Simulation summary

We ran PET-MAD-S 1.6 (machine-learned potential) on the V_Ag⁰ defect (next to 10 Ag and 2 Ga) in Ag₈Ga (I4/mmm, No. 139) (27-atom simulation cell, Ga-rich chemical potentials) and found that its defect formation energy is 0.73 eV.
We ran vdW-DF2 on the V_I⁰ defect in KSrBrI₂ (Cmcm, No. 63) (30-atom cell, μ_i = μ_i(pure element)) (remark: doubtful: it includes the strain energy of another functional's geometry) and found that its defect formation energy is 3.94 eV.
We ran MACE-MPA-0 (machine-learned potential) on the V_Rh⁰ defect (site 3 of 3) in Mo₂IrRh₅ (Amm2, No. 38) (32-atom cell, μ_i = μ_i(pure element)) and found that its defect formation energy is 2.40 eV.
We ran r2SCAN on the Sn_Pt⁰ defect (site 1 of 2) in a sheet of SnPt₃S₈ (36-atom cell, μ_i = μ_i(pure element)) and found that its defect formation energy is -0.32 eV.
We ran r2SCAN on a neutral Si vacancy (site 5 of 7) in GeSi13 (Imm2) (70-atom cell, Ge-rich) and found that its defect formation energy is 3.80 eV.
We ran mBEEF on the V_O⁰ defect in Ba₂YbReO₆ (Fm-3m, No. 225) (40-atom cell, μ_i = μ_i(pure element)) (remark: doubtful: it includes the strain energy of another functional's geometry) and found that its defect formation energy is 6.05 eV.
When a neutral W-on-Ag antisite (next to 4 Ag, 6 Mo and 2 W) in WMoIrAg (Pmm2) (32-atom cell, from the pure elements) is calculated with HSE06 (remark: doubtful: it includes the strain energy of another functional's geometry), the defect formation energy is -0.56 eV.
When the V_N⁰ defect in CrHfCN (Cm, No. 8) (32-atom cell, μ_i = μ_i(pure element)) is calculated with PBEsol, the defect formation energy is 1.90 eV.